Simulation summary

## Ni2CuAl (I4/mmm), -1% biaxial strain in the (001) plane
DFT-LDA results
density of states within about 0.2 eV of the Fermi level: 0.341 states/eV per atom
mean Fermi velocity: 6.548 10⁵ m/s
energy relative to the unstrained cell: 1.195 meV/atom
mean in-plane stress, positive in tension: -1.508 GPa

## ordered Mg$_{0.25}$Hg$_{0.75}$Se$_{0.25}$Te$_{0.5}$S$_{0.25}$ (Pm, No. 6)
DFT (PBEsol) results
volume: 30.1 Å³/atom

## Hg2SSe (P63mc)
PET-OMAD-S (machine-learned potential) results
elastic constant C44: 12.20 GPa
Poisson's ratio (Hill average): 0.379
longitudinal speed of sound in a polycrystal: 3.022 km/s
transverse speed of sound in a polycrystal: 1.333 km/s
elastic Debye temperature: 149.3 K

## wurtzite BP (P6$_3$mc, No. 186)
DFT (r2SCAN) results
energy relative to the zinc blende structure: 13.88 meV/atom

## Sc$_4$As$_3$Se (Cmmm, No. 65), using the Sc$_4$Sb$_3$Se cell parameters
hybrid DFT (HSE06) results
remark: without LO-TO splitting
top optical phonon: 229 cm-1

## ScPdSi (P$\bar{6}$m2, No. 187)
r2SCAN+rVV10 results
density of states within about 0.4 eV of the Fermi level: 0.381 states/eV per atom
Drude plasma energy (mean over directions): 3.939 eV
Drude plasma energy (in the basal plane): 3.452 eV
Drude plasma energy (along c): 4.764 eV
resistivity times mean free path, ρλ (mean over directions): 18.21 10⁻¹⁶ Ω m²
resistivity times mean free path, ρλ (in the basal plane): 24.11 10⁻¹⁶ Ω m²

## Y$_3$RuZn$_2$ (P4/mmm, No. 123)
optB88-vdW results
volume: 21.6 Å³/atom

## SnSi$_5$ (C2/m, No. 12)
GFN1-xTB (tight binding) results
bulk modulus: 82 GPa